DFT results

| crystal | system | functional | remark | result |
|---|---|---|---|---|
| amorphous SiO2 with 4.1 OH per nm², carrying the product of O-H* + MoCp2H2 → O-MoH(C5H5)2* + H2 | reaction MoH(C5H5)2* + H2 → MoH2(C5H5)* + CpH, surface cell area 1.45 nm², p = 10 Pa | transition-state theory on rev-vdW-DF2//r2SCAN+rVV10 | not checked against measurements; from a constrained structure, not a true saddle; one patch of a glass that a learned potential made; the precursor's own reaction is doubtful; the slab has a lower form; with estimated vibrations | E_a(from adsorbed state, 250 °C) in the Arrhenius rate law 1.86 eV; base-10 logarithm of the unimolecular rate constant from the adsorbed state in s⁻¹ at 250 °C -6.5; log10 γ (γ = reaction probability per collision) at 250 °C -19.1 |
| clean (110) surface of tungsten | reaction HfCl4 → HfCl3* + Cl* at a full inhibitor layer of benzotriazole (bound by benzotriazole → C6H5N3*; 2.0 per nm²), less one molecule per cell,, surface cell area 1.48 nm², p = 10 Pa | transition-state theory on optB88-vdW//r2SCAN+rVV10 | not checked against measurements; with estimated vibrations | E_a(from adsorbed state, 250 °C) in the Arrhenius rate law 0.50 eV; base-10 logarithm of the unimolecular rate constant from the adsorbed state in s⁻¹ at 250 °C 8.3; log10 of the backward rate constant (s⁻¹) at 250 °C 12.6; log10 of the site-normalized forward reaction rate in s⁻¹ at 250 °C, treating the reaction as irreversible 4.1 |
| amorphous Al2O3 with 7.2 OH per nm² | reaction [C2H3O2]* + MoCp2H2 → H* + [C2H3O2]MoH(C5H5)2* (MoCp2H2 = bis(cyclopentadienyl)dihydridomolybdenum) at a full inhibitor layer of acetic acid (bound by AcOH + OH* → C2H3O2* + H2O; 5.4 per nm²), less one molecule per cell,, 1.11 nm² cell, gas at 10 Pa | transition-state theory on r2SCAN+rVV10 | not checked against measurements; from a constrained structure, not a true saddle; one patch of a glass that a learned potential made; the reference layer relaxed to a lower form; the slab has a lower form; with estimated vibrations | E_a(from adsorbed state, 250 °C) in the Arrhenius rate law 2.08 eV; log10 A (s⁻¹), reaction from the adsorbed state, 250 °C 12.3; base-10 logarithm of the unimolecular rate constant from the adsorbed state in s⁻¹ at 250 °C -7.8; log10 of the backward rate constant (s⁻¹) at 250 °C 11.4; log10 of the site-normalized forward reaction rate in s⁻¹ at 250 °C, treating the reaction as irreversible -14.1 |
| bare Cu(111) | reaction HfCl4 → HfCl3* + Cl* at a full inhibitor layer of pivalic acid (bound by tBuCOOH → C5H9O2* + ½ H2; 3.4 per nm²), 1.48 nm² cell, gas at 10 Pa | transition-state theory on rev-vdW-DF2//r2SCAN+rVV10 | not checked against measurements; from a constrained structure, not a true saddle; the inhibitors move aside, over an unknown barrier; the top may be a constrained point on the way into the layer; with estimated vibrations | E_a(from adsorbed state, 250 °C) in the Arrhenius rate law 1.34 eV; base-10 logarithm of the unimolecular rate constant from the adsorbed state in s⁻¹ at 250 °C -0.9; log10 of the backward rate constant (s⁻¹) at 250 °C -7.0; log10 γ (γ = reaction probability per collision) at 250 °C -15.5 |
| clean (0001) surface of ruthenium | reaction Ta(NtBu)(NMe2)3 → C10H26N4Ta* + H* (by C-H scission; Ta(NtBu)(NMe2)3 = (tert-butylimido)tris(dimethylamido)tantalum), surface cell area 1.01 nm², p = 10 Pa | transition-state theory on rev-vdW-DF2//r2SCAN+rVV10 | this method missed its lab check on sticking probabilities; crowded by its periodic images; with estimated vibrations | E_a(from adsorbed state, 250 °C) in the Arrhenius rate law 0.37 eV; base-10 logarithm of the unimolecular rate constant from the adsorbed state in s⁻¹ at 250 °C 9.1; log10 of the backward rate constant (s⁻¹) at 250 °C 2.7; log10 γ (γ = reaction probability per collision) at 250 °C 0.0 |
| amorphous HfO2 with 6.7 OH per nm² | reaction O-H* + HfCp(NMe2)3 → O-Hf(C5H5)(NMe2)2* + HNMe2 (HfCp(NMe2)3 = (cyclopentadienyl)tris(dimethylamido)hafnium) at a full inhibitor layer of (dimethylamino)trimethylsilane (bound by SiMe3(NMe2) + H* → SiC3H9* + C2H7N; 2.5 per nm²), less one molecule per cell,, 1.19 nm² cell, gas at 10 Pa | transition-state theory on ωB97M-V//r2SCAN+rVV10 | not checked against measurements; one patch of a glass that a learned potential made; with estimated vibrations | E_a(from adsorbed state, 250 °C) in the Arrhenius rate law 0.62 eV; base-10 logarithm of the unimolecular rate constant from the adsorbed state in s⁻¹ at 250 °C 4.3; log10 γ (γ = reaction probability per collision) at 250 °C -5.9 |
| non-crystalline Si3N4 with 4.3 surface NH2 and 4.3 surface NH per square nanometer | reaction [C6H4N3]* + Mo(CO)6 → [C6H4N3]Mo(CO)5* + CO at a full inhibitor layer of benzotriazole (bound by benzotriazole + NH2* → C6H4N3* + NH3; 3.4 per nm²), less one molecule per cell,, surface cell area 1.16 nm², p = 10 Pa | transition-state theory on HSE06-D3(BJ)//r2SCAN+rVV10 | not checked against measurements; an unconfirmed saddle; its edge-sharing tetrahedra may be unusually reactive; one patch of a glass that a learned potential made; the slab has a lower form; with estimated vibrations | E_a(from adsorbed state, 250 °C) in the Arrhenius rate law 1.35 eV; base-10 logarithm of the unimolecular rate constant from the adsorbed state in s⁻¹ at 250 °C -0.2; log10 of the backward rate constant (s⁻¹) at 250 °C 9.7; log10 γ (γ = reaction probability per collision) at 250 °C -10.5 |
| amorphous Ta2O5 with 4.7 OH/nm² | reaction [C4H9O3P]H* + Hf(NMe2)4 → [C4H9O3P]Hf(NMe2)3* + HNMe2 (Hf(NMe2)4 = tetrakis(dimethylamido)hafnium) at a full inhibitor layer of butylphosphonic acid (bound by BuPO3H2 + OH* → PC4H10O3* + H2O; 4.7 per nm²), surface cell area 1.27 nm², p = 10 Pa | transition-state theory on ωB97M-V//r2SCAN+rVV10 | not checked against measurements; an unconfirmed saddle; one patch of a glass that a learned potential made; the slab has a lower form; with estimated vibrations | E_a(from adsorbed state, 250 °C) in the Arrhenius rate law 0.94 eV; base-10 logarithm of the unimolecular rate constant from the adsorbed state in s⁻¹ at 250 °C 1.8; log10 of the backward rate constant (s⁻¹) at 250 °C 10.7; log10 γ (γ = reaction probability per collision) at 250 °C -10.4 |
| TiN(111), with a full layer of O in the places of the next N, and H on one O in three, carrying the product of O-H* + RuCp2 → O-Ru(C5H5)* + CpH | reaction Ru(C5H5)* + H2 → RuH* + CpH, surface cell area 0.93 nm², p = 10 Pa | transition-state theory on r2SCAN+rVV10 | not checked against measurements; a higher saddle may lie on the way; an unconfirmed saddle; its electronic state is in doubt; the saddle covers only an earlier part of the step; with estimated vibrations | E_a(from adsorbed state, 250 °C) in the Arrhenius rate law 1.99 eV; log10 A (s⁻¹), reaction from the adsorbed state, 250 °C 11.7; base-10 logarithm of the unimolecular rate constant from the adsorbed state in s⁻¹ at 250 °C -7.5; log10 γ (γ = reaction probability per collision) at 250 °C -27.0 |